Calculated properties

Formula & Space group & Case & Theory & Remark & Energy relative to the P3m1 order with 33% unlike pairs [meV/atom] \\
\hline
Zn$_3$S$_2$Se & P6$_3$mc, #186 & - & WC & - & 0.046 \\
Ga$_2$PAs & P3m1, #156 & P3m1 order with 17% unlike pairs & r²SCAN & - & -0.100 \\
Ga$_2$AlN$_3$ & P6$_3$mc, #186 & - & PBEsol & - & 0.028 \\
GaAlN2 & P3m1 & P3m1 order with 17% unlike pairs & HSE06 & doubtful: it includes the strain energy of another functional's geometry & -0.786 \\
MgZn$_2$O$_3$ & P6$_3$mc, #186 & - & LDA & - & -0.205 \\
Ga$_2$AlP$_3$ & P6$_3$mc, #186 & - & r²SCAN & doubtful: it includes the strain energy of another functional's geometry & 0.053 \\
GaAlInP$_3$ & Cm, #8 & - & PW91 & doubtful: it includes the strain energy of another functional's geometry & -6.935 \\
MgZnO$_2$ & P3m1, #156 & P3m1 order with 17% unlike pairs & vdW-DF-C09 & doubtful: it includes the strain energy of another functional's geometry & 6.899 \\